Simulation summary

compound; space group; system; functional; result
Ag2K2GeSe4; Fddd; (001) surface plane, 10.7 Å film; r2SCAN; electron affinity (EA) 3.06 eV
Sr2Rh3Sb4; Fmmm; (001) surface, 19.9 Å film; HSE06; E_vac − E_F 3.61 eV